Calculated properties

crystal & space group & theory & result \\
\hline
La5Y2Mg & #42 & r2SCAN & μ_Y 0.09 μ_B \\
CrMoO4 & #109 & r²SCAN+U & μ_Cr 2.41 μ_B; μ_Mo 0.67 μ_B \\
La6Mg2N & #225 & r2SCAN & μ_La 0.06 μ_B; μ_N 0.05 μ_B \\
CoPa6Cl15 & #229 & r²SCAN+U+rVV10 & μ_Co -0.19 μ_B \\
Na5WO6 & #12 & r2SCAN & μ_W -0.04 μ_B \\
NaEu(C2O4)(SO3)·3H2O & P-1 & r²SCAN+rVV10 & μ_Eu 6.01 μ_B \\
K2CrVN4 & #82 & r2SCAN & μ_Cr 0.75 μ_B; μ_V 0.32 μ_B; μ_N -0.09 μ_B \\
NbVCrMn & #216 & r2SCAN & μ_Nb -0.49 μ_B; μ_V -1.53 μ_B; μ_Cr 1.46 μ_B; μ_Mn 1.70 μ_B \\